Calculations on a surface Co atom (bonded to 9 Co, and to C of the adsorbate; 0.1 Å above the adsorbate-free surface's top heavy atom) beside intact adsorbed Pt(MeCp)Me3 on clean Co(0001) (coverage 1.19 per nm²) with PBEsol ΔSCF on r²SCAN+rVV10 geometries (remark: its lab check passed, but had no case like this; its calibration, in a metal, may not carry over; at best metastable, as a reacted form is lower; about the mean of a spin-split line) yield a binding energy of the Co 2p3/2 photoemission line (zero at the Fermi level, calibrated using one measured line) of 778.21 eV.